First-principles data

GGA-PBEsol gives monoclinic VW2CN2 (space group C2) (at 15 GPa) an average volume per atom of 9.3 Å³/atom.